Simulation summary

ordered Cs₀.₅K₀.₅LiSe (P4mm)
functional: M06-SX
calculated smallest valence-to-conduction band gap at the same k-point: 3.312 eV

Sc₂RuCo₃ (R3̄m)
functional: r2SCAN meta-GGA
cell parameter a: 4.951 Å
lattice parameter c: 12.29 Å
density: 7.021 g cm⁻³
mean nearest-neighbour distance: 2.622 Å

AgTlTe (Pnma)
functional: PET-OMAD-S (machine-learned potential)
remark: without LO-TO splitting
top zone-centre optical mode: 145 1/cm

HgCd₅S₄Te₂ (R3)
functional: HSE06 hybrid DFT
density: 5.548 g cm⁻³
mean nearest-neighbour distance: 2.598 Å
cell parameter a: 7.490 Å
lattice parameter c: 21.18 Å
avg. NN distance at the Cd site (4 neighbors): 2.659 Å

LaAuZn₂Ge (Imm2)
functional: DFT (PBEsol)
DOS within ~0.2 eV of EF: 0.346 states/eV per atom
G_VRH: 42.27 GPa
VRH-averaged elastic modulus E: 110.5 GPa
direction-averaged Drude plasma frequency: 4.859 eV
direction-averaged ρλ: 15.40 10⁻¹⁶ Ω m²
Hill-averaged Poisson ratio: 0.308

AgSn₂Te₃ (Immm)
functional: r2SCAN meta-GGA
longest Ag–neighbour distance in the first coordination sphere: 3.078 Å

cesium aluminate (I4₁/amd)
functional: revTPSS
calculated smallest valence-to-conduction band gap at the same k-point: 4.601 eV

ordered PbHgS₀.₅Te₁.₅ (R3m)
functional: r2SCAN meta-GGA
calculated E_gap: 0.0 eV

rock-salt zinc oxide (Fm3̄m)
functional: r2SCAN meta-GGA
cell parameter a: 4.278 Å
density: 6.902 g cm⁻³
mean nearest-neighbour distance: 2.139 Å
distance from zinc to the closest atom in its first coordination shell: 2.139 Å
longest Zn–neighbour distance in the first coordination sphere: 2.139 Å
experiment: a = 4.28 Å (rock salt, high-pressure allotrope), density = 6.91 g/cm³ (rock salt)

Ag4Pb2S2Te3Se (P1)
functional: PET-OMat-S (machine-learned potential)
G_VRH: 7.10 GPa
VRH-averaged elastic modulus E: 20.02 GPa
Hill-averaged Poisson ratio: 0.410
longitudinal acoustic velocity (polycrystalline average): 2.772 km s⁻¹
transverse acoustic velocity vT in polycrystalline form: 1.081 km s⁻¹
θD^el: 115.8 K

TiIrCoGe (I4̄m2)
functional: PET-OMat-S (machine-learned potential)
C44: 76.40 GPa
Hill-averaged Poisson ratio: 0.356

HfPdNi₂Ge₂ (P4mm)
functional: vdW-DF2
calculated E_gap: 0.0 eV

Ta₂VCo₂Mo (C2/m)
functional: HSE06 hybrid DFT
lowest Γ-point phonon frequency excluding acoustic modes (imaginary reported as negative): 65.95 1/cm

TiSiN₂O (Cc)
functional: r2SCAN meta-GGA
mean atomic volume: 14 Å³ per atom

Zn₂Sc₃InO₈ (R3̄m), using the Zn₂Al₃InO₈ cell parameters
functional: r2SCAN meta-GGA
static dielectric constant ε0: 11

LiRhF₄ (Cmmm), uniaxial [010] strain of -1.2%
functional: Hartree-Fock+SOC
mean atomic volume: 11 Å³ per atom